First-principles data

1. amorphous Ga-Zn oxide (Ga:Zn = 1:5), O atom (bonded to 1 Ga and 2 Zn; to 1 Ga and 3 Zn without the defect; 3.68 Å from the defect) at interstitial H (charge +1; as a hydroxyl; nearest metals Zn at 2.6 Å, Zn at 2.6 Å, Zn at 2.7 Å, Zn at 3.1 Å and Ga at 3.4 Å): HSE06 on r²SCAN geometries (remark: such values missed their lab check; a learned potential made the glass; includes a lasting rearrangement of the glass; the sign means little, as η is near 1) ¹⁷O quadrupole coupling C_Q (eQV_zz/h) -4.10 MHz
2. amorphous In-Ga-Zn oxide (In:Ga:Zn = 2:3:1), O atom (bonded to 2 In and 2 Zn; 3.04 Å from the defect) at an O vacancy (charge +2; the missing O was bonded to 1 In and 2 Ga; nearest metals Ga at 2.3 Å, Ga at 2.4 Å, In at 2.6 Å, Zn at 2.8 Å and Ga at 3.1 Å): r²SCAN (remark: such values missed their lab check; a learned potential made the glass; includes a lasting rearrangement of the glass) ¹⁷O quadrupole coupling C_Q (eQV_zz/h) 1.46 MHz, EFG asymmetry parameter η 0.65
3. amorphous In-Ga oxide (In:Ga = 1:5), O atom (bonded to 4 Ga at 1.84 to 2.21 Å), defect-free, quenched sample 8: r²SCAN (remark: such values missed their lab check; a learned potential made the glass) ¹⁷O quadrupole coupling C_Q (eQV_zz/h) -2.13 MHz, EFG asymmetry parameter η 0.75
4. amorphous indium-gallium oxide (2:1 In:Ga), O atom (bonded to 2 In and 2 Ga at 1.89 to 2.37 Å), quenched sample no. 8, free of defects: HSE06 on r²SCAN geometries (remark: such values missed their lab check; a learned potential made the glass; the sign means little, as η is near 1) ¹⁷O quadrupole coupling C_Q (eQV_zz/h) -2.64 MHz
5. amorphous In-Zn oxide (In:Zn = 1:3), O atom (bonded to 1 In and 3 Zn; 2.90 Å from the defect) at an O vacancy (charge +2; the missing O was bonded to 1 In and 3 Zn; nearest metals Zn at 2.4 Å, In at 2.4 Å, Zn at 2.5 Å, Zn at 2.7 Å and Zn at 2.9 Å): r²SCAN (remark: such values missed their lab check; a learned potential made the glass) ¹⁷O quadrupole coupling C_Q (eQV_zz/h) 3.31 MHz, EFG asymmetry parameter η 0.47
6. amorphous indium-gallium oxide (1:1 In:Ga), O atom (bonded to 2 In and 1 Ga at 1.85 to 2.09 Å), quenched sample no. 5, free of defects: HSE06 on r²SCAN geometries (remark: such values missed their lab check; a learned potential made the glass) ¹⁷O quadrupole coupling C_Q (eQV_zz/h) 6.18 MHz
7. amorphous indium-zinc oxide (1:1 In:Zn), O atom (bonded to 2 In and 2 Zn at 1.98 to 2.27 Å), quenched sample no. 5, free of defects: r²SCAN (remark: such values missed their lab check; a learned potential made the glass) ¹⁷O quadrupole coupling C_Q (eQV_zz/h) -2.01 MHz, EFG asymmetry parameter η 0.87
8. a-In–Ga–Zn–O with cation ratio In:Ga:Zn = 5:1:3, O atom (bonded to 2 In, 1 Ga and 1 Zn; 3.35 Å from the defect) at interstitial H (charge -1; as H on metal; nearest metals Zn at 1.7 Å, In at 1.9 Å, Zn at 2.6 Å, In at 3.2 Å and In at 3.3 Å): HSE06 on r²SCAN geometries (remark: such values missed their lab check; a learned potential made the glass; usually not the lowest form at this charge; includes a lasting rearrangement of the glass) ¹⁷O quadrupole coupling C_Q (eQV_zz/h) 3.66 MHz
9. amorphous gallium-zinc oxide (1:2 Ga:Zn), O atom (bonded to 2 Ga and 2 Zn; 2.75 Å from the defect) at an O vacancy (charge 0; the missing O was bonded to 1 Ga and 2 Zn; nearest metals Ga at 1.5 Å, Zn at 1.5 Å, Zn at 1.9 Å, Ga at 3.0 Å and Zn at 3.3 Å): HSE06 on r²SCAN geometries (remark: such values missed their lab check; a learned potential made the glass) ¹⁷O quadrupole coupling C_Q (eQV_zz/h) 2.88 MHz
10. amorphous indium-gallium oxide (1:2 In:Ga), O atom (bonded to 2 In and 1 Ga; 3.30 Å from the defect) at interstitial H (charge +1; as a hydroxyl; nearest metals Ga at 2.4 Å, In at 2.6 Å, In at 2.7 Å, In at 3.0 Å and Ga at 3.1 Å): LAK on r²SCAN geometries (remark: such values missed their lab check; a learned potential made the glass) ¹⁷O quadrupole coupling C_Q (eQV_zz/h) 5.18 MHz
11. a-In–Ga–Zn–O with cation ratio In:Ga:Zn = 2:1:3, O atom (bonded to 2 In, 1 Ga and 1 Zn; 2.75 Å from the defect) at an O vacancy holding one H (charge -1; as H on metal; the missing O was bonded to 2 In and 1 Ga; nearest metals Ga at 2.0 Å, In at 2.4 Å, In at 2.4 Å, Zn at 3.1 Å and Ga at 3.1 Å): HSE06 on r²SCAN geometries (remark: such values missed their lab check; a learned potential made the glass; it may ionize in a larger cell; metals trap two of the electrons, and in HSE06 such forms are almost never as stable as charge +1; includes a lasting rearrangement of the glass) ¹⁷O quadrupole coupling C_Q (eQV_zz/h) -3.35 MHz
12. a-In–Ga–Zn–O with cation ratio In:Ga:Zn = 1:3:6, O atom (bonded to 1 In and 3 Zn; 3.44 Å from the defect) at interstitial H (charge -1; as H on metal; nearest metals Zn at 1.7 Å, Zn at 1.7 Å, Ga at 2.9 Å, Zn at 3.1 Å and Ga at 3.4 Å): r²SCAN (remark: such values missed their lab check; a learned potential made the glass; usually not the lowest form at this charge; the sign means little, as η is near 1) ¹⁷O quadrupole coupling C_Q (eQV_zz/h) 1.56 MHz, EFG asymmetry parameter η 0.98
13. a-In–Ga–Zn–O with cation ratio In:Ga:Zn = 1:2:1, O atom (bonded to 2 Ga and 1 Zn; 3.48 Å from the defect) at an O vacancy holding two H (charge 0; as two H on metals; the missing O was bonded to 2 In, 1 Ga and 1 Zn; nearest metals Zn at 2.1 Å, In at 2.2 Å, Ga at 2.3 Å, In at 2.4 Å and In at 3.3 Å): r²SCAN (remark: such values missed their lab check; a learned potential made the glass) ¹⁷O quadrupole coupling C_Q (eQV_zz/h) 4.89 MHz, EFG asymmetry parameter η 0.37
14. non-crystalline Ga2O3, O atom (of a hydroxyl; neighbours Ga at 1.88 Å (which has 4 O), Ga at 1.92 Å (4 O); H at 0.976 Å; 0.98 Å from the defect) at an O vacancy holding two H (charge +2; as one H on metal and a hydroxyl; the missing O was bonded to 3 Ga; nearest metals Ga at 1.8 Å, Ga at 1.9 Å, Ga at 2.3 Å, Ga at 3.0 Å and Ga at 3.7 Å): r²SCAN (remark: such values missed their lab check; a learned potential made the glass; the sign means little, as η is near 1) ¹⁷O quadrupole coupling C_Q (eQV_zz/h) 7.81 MHz, EFG asymmetry parameter η 0.84
15. amorphous indium-gallium oxide (3:1 In:Ga), O atom (of a hydroxyl; neighbours In at 2.23 Å (which has 6 O), In at 2.24 Å (5 O), In at 2.35 Å (6 O); H at 1.027 Å; 1.03 Å from the defect) at interstitial H (charge -1; as a hydroxyl; nearest metals In at 2.3 Å, In at 2.4 Å, In at 2.7 Å, In at 2.9 Å and In at 2.9 Å): LAK on r²SCAN geometries (remark: such values missed their lab check; a learned potential made the glass; metals trap two of the electrons, and in HSE06 such forms are almost never as stable as charge +1) ¹⁷O quadrupole coupling C_Q (eQV_zz/h) -3.46 MHz, EFG asymmetry parameter η 0.30
16. a-In–Ga–Zn–O with cation ratio In:Ga:Zn = 3:2:1, O atom (bonded to 2 In, 1 Ga and 1 Zn; 3.97 Å from the defect) at an O vacancy holding one H (charge +1; as H on metal; the missing O was bonded to 2 In and 1 Ga; nearest metals In at 1.9 Å, In at 2.1 Å, Ga at 2.7 Å, Ga at 3.1 Å and Ga at 3.4 Å): r²SCAN (remark: such values missed their lab check; a learned potential made the glass) ¹⁷O quadrupole coupling C_Q (eQV_zz/h) -2.76 MHz, EFG asymmetry parameter η 0.55
17. a-In–Ga–Zn–O with cation ratio In:Ga:Zn = 1:1:4, O atom (bonded to 1 In and 3 Zn at 1.95 to 2.08 Å), quenched sample no. 5, free of defects: r²SCAN (remark: such values missed their lab check; a learned potential made the glass) ¹⁷O quadrupole coupling C_Q (eQV_zz/h) -2.20 MHz, EFG asymmetry parameter η 0.83
18. amorphous gallium-zinc oxide (2:1 Ga:Zn), O atom (bonded to 1 Ga and 2 Zn; 3.39 Å from the defect) at interstitial H (charge -1; as H on metal; nearest metals Zn at 1.7 Å, Ga at 1.7 Å, Ga at 2.8 Å, Ga at 3.0 Å and Ga at 3.4 Å): HSE06 on r²SCAN geometries (remark: such values missed their lab check; a learned potential made the glass; usually not the lowest form at this charge) ¹⁷O quadrupole coupling C_Q (eQV_zz/h) 5.44 MHz
19. amorphous In-Zn oxide (In:Zn = 5:1), O atom (bonded to 4 In; 2.98 Å from the defect) at an O vacancy holding two H (charge +2; as one H on metal and a hydroxyl; the missing O was bonded to 3 In; nearest metals In at 2.0 Å, In at 2.3 Å, In at 2.7 Å, Zn at 2.8 Å and In at 3.5 Å): r²SCAN (remark: such values missed their lab check; a learned potential made the glass) ¹⁷O quadrupole coupling C_Q (eQV_zz/h) 1.98 MHz, EFG asymmetry parameter η 0.52
20. amorphous In-Ga-Zn oxide (In:Ga:Zn = 2:2:1), O atom (bonded to 1 In, 1 Ga and 1 Zn; 2.93 Å from the defect) at interstitial H (charge +1; as a hydroxyl; nearest metals In at 2.7 Å, Zn at 2.9 Å, In at 3.0 Å, Zn at 3.0 Å and In at 3.0 Å): LAK on r²SCAN geometries (remark: such values missed their lab check; a learned potential made the glass; includes a lasting rearrangement of the glass) ¹⁷O quadrupole coupling C_Q (eQV_zz/h) 4.87 MHz
21. amorphous gallium-zinc oxide (5:1 Ga:Zn), O atom (of a hydroxyl; neighbours Ga at 1.92 Å (which has 4 O), Ga at 1.95 Å (5 O); H at 0.993 Å; 0.99 Å from the defect) at interstitial H (charge +1; as a hydroxyl; nearest metals Ga at 2.3 Å, Ga at 2.4 Å, Ga at 2.7 Å, Ga at 2.9 Å and Ga at 3.0 Å): r²SCAN (remark: such values missed their lab check; a learned potential made the glass) ¹⁷O quadrupole coupling C_Q (eQV_zz/h) 5.92 MHz, EFG asymmetry parameter η 0.41
22. a-In–Ga–Zn–O with cation ratio In:Ga:Zn = 2:1:2, O atom (bonded to 2 In and 1 Zn; 3.21 Å from the defect) at an O vacancy (charge 0; the missing O was bonded to 2 In and 1 Ga; nearest metals In at 1.5 Å, In at 2.0 Å, Ga at 2.1 Å, Ga at 3.2 Å and Zn at 3.4 Å): LAK on r²SCAN geometries (remark: such values missed their lab check; a learned potential made the glass) ¹⁷O quadrupole coupling C_Q (eQV_zz/h) 3.64 MHz
23. amorphous In-Ga-Zn oxide (In:Ga:Zn = 1:3:2), O atom (bonded to 2 Ga and 1 Zn; 3.92 Å from the defect) at interstitial H (charge -1; as H on metal; nearest metals Zn at 1.7 Å, Zn at 1.7 Å, Ga at 2.6 Å, Ga at 3.0 Å and Zn at 3.6 Å): LAK on r²SCAN geometries (remark: such values missed their lab check; a learned potential made the glass; usually not the lowest form at this charge) ¹⁷O quadrupole coupling C_Q (eQV_zz/h) 5.15 MHz
24. amorphous In-Ga-Zn oxide (In:Ga:Zn = 1:1:2), O atom (bonded to 2 In and 2 Zn; 3.16 Å from the defect) at interstitial H (charge -1; as H on metal; nearest metals Zn at 1.6 Å, In at 1.9 Å, Ga at 2.5 Å, Ga at 3.0 Å and Ga at 3.4 Å): r²SCAN (remark: such values missed their lab check; a learned potential made the glass; usually not the lowest form at this charge; includes a lasting rearrangement of the glass) ¹⁷O quadrupole coupling C_Q (eQV_zz/h) -2.73 MHz, EFG asymmetry parameter η 0.49
25. amorphous In-Ga-Zn oxide (In:Ga:Zn = 10:1:1), O atom (bonded to 3 In and 1 Ga; 2.88 Å from the defect) at an O vacancy with one H 3.6 Å away (charge -1; as H on metal; the missing O was bonded to 3 In and 1 Zn; the metals nearest to the vacant site are In at 1.7 Å, In at 2.0 Å, In at 2.3 Å, In at 3.5 Å and In at 3.9 Å): r²SCAN (remark: such values missed their lab check; a learned potential made the glass; it may ionize in a larger cell; metals trap two of the electrons, and in HSE06 such forms are almost never as stable as charge +1) ¹⁷O quadrupole coupling C_Q (eQV_zz/h) -3.21 MHz, EFG asymmetry parameter η 0.56
26. low-density amorphous InGaZnO4 (5.24 g/cm³), O atom (bonded to 2 In, 1 Ga and 1 Zn; 2.78 Å from the defect) at an O vacancy holding one H (charge -1; as H on metal; the missing O was bonded to 1 In, 1 Ga and 1 Zn; nearest metals Ga at 1.5 Å, Zn at 1.7 Å, In at 2.3 Å, Zn at 3.0 Å and Zn at 3.3 Å): LAK on r²SCAN geometries (remark: such values missed their lab check; a learned potential made the glass; it may ionize in a larger cell; metals trap two of the electrons, and in HSE06 such forms are almost never as stable as charge +1) ¹⁷O quadrupole coupling C_Q (eQV_zz/h) 3.38 MHz
27. amorphous In2O3, O atom (bonded to 4 In; 2.60 Å from the defect) at an O vacancy holding one H (charge +1; as H on metal; the missing O was bonded to 4 In; nearest metals In at 2.0 Å, In at 2.1 Å, In at 2.2 Å, In at 2.9 Å and In at 3.5 Å): LAK on r²SCAN geometries (remark: such values missed their lab check; a learned potential made the glass; the sign means little, as η is near 1) ¹⁷O quadrupole coupling C_Q (eQV_zz/h) -2.13 MHz
28. amorphous indium-zinc oxide (1:2 In:Zn), O atom (bonded to 1 In and 3 Zn at 1.96 to 2.21 Å), quenched sample no. 5, free of defects: r²SCAN (remark: such values missed their lab check; a learned potential made the glass) ¹⁷O quadrupole coupling C_Q (eQV_zz/h) -1.87 MHz, EFG asymmetry parameter η 0.81
29. a-In–Ga–Zn–O with cation ratio In:Ga:Zn = 1:4:1, O atom (bonded to 1 In and 2 Ga at 1.82 to 2.17 Å), quenched sample no. 5, free of defects: HSE06 on r²SCAN geometries (remark: such values missed their lab check; a learned potential made the glass) ¹⁷O quadrupole coupling C_Q (eQV_zz/h) 5.61 MHz
30. amorphous gallium-zinc oxide (1:1 Ga:Zn), O atom (bonded to 2 Ga and 1 Zn; 3.68 Å from the defect) at interstitial H (charge -1; as a hydroxyl; nearest metals Zn at 2.3 Å, Zn at 2.4 Å, Ga at 2.6 Å, Zn at 2.9 Å and Ga at 2.9 Å): HSE06 on r²SCAN geometries (remark: such values missed their lab check; a learned potential made the glass; metals trap two of the electrons; includes a lasting rearrangement of the glass) ¹⁷O quadrupole coupling C_Q (eQV_zz/h) 5.72 MHz
31. amorphous In-Ga-Zn oxide (In:Ga:Zn = 4:1:1), O atom (bonded to 4 In at 2.06 to 2.23 Å), defect-free, quenched sample 6: r²SCAN (remark: such values missed their lab check; a learned potential made the glass) ¹⁷O quadrupole coupling C_Q (eQV_zz/h) 2.24 MHz, EFG asymmetry parameter η 0.84
32. amorphous indium-zinc oxide (1:5 In:Zn), O atom (bonded to 4 Zn; 3.04 Å from the defect) at an O vacancy (charge +2; the missing O was bonded to 1 In and 3 Zn; nearest metals Zn at 2.2 Å, In at 2.3 Å, Zn at 2.3 Å, Zn at 2.5 Å and Zn at 3.3 Å): LAK on r²SCAN geometries (remark: such values missed their lab check; a learned potential made the glass) ¹⁷O quadrupole coupling C_Q (eQV_zz/h) 2.15 MHz